Computed values

Formula, Space group, Case, measured, Method, Result
delafossite YCuO2, R-3m, -, -, SevenNet-0 (machine-learned potential), average volume per atom 15.8 Å3/atom
MnNi3Al2, "P4/mmm, #123", -1.5% uniaxial strain parallel to [100], -, GGA-PBEsol, average volume per atom 11.7 Å3/atom
SrCuZnGe2, "I-4m2, #119", +1.5% equibiaxial strain in (001), -, r2SCAN+rVV10, DOS within ~0.2 eV of EF 0.230 states/eV per atom
B1 magnesium selenide, -, -, "MgSe (zincblende, F-43m): band gap = 4.0 eV", HSE06@PBE, calculated minimum direct band gap 3.381 eV
perovskite LaNiO3, "R-3c, #167", -, -, LDA, DOS within ~0.2 eV of EF 0.387 states/eV per atom
TaNbO5, "I4mm, #107", -, -, SevenNet-0 (machine-learned potential), average volume per atom 19.5 Å3/atom
alpha-stannous oxide, "P4/nmm, #129", "ε_biax = +1.6% in the (100) plane, all other strains zero", -, PBE+D3(BJ), average nearest-neighbor distance ⟨dNN⟩ 2.248 Å; shortest O nearest-neighbour distance 2.248 Å; maximum distance from O to its first-shell neighbors 2.259 Å
TiSnS4, P-3m1, +2.4% biaxial strain in the (0001) plane, -, LDA, total energy per atom referenced to zero strain 11.71 meV/atom; mean in-plane stress σ∥ (positive = tensile) 3.842 GPa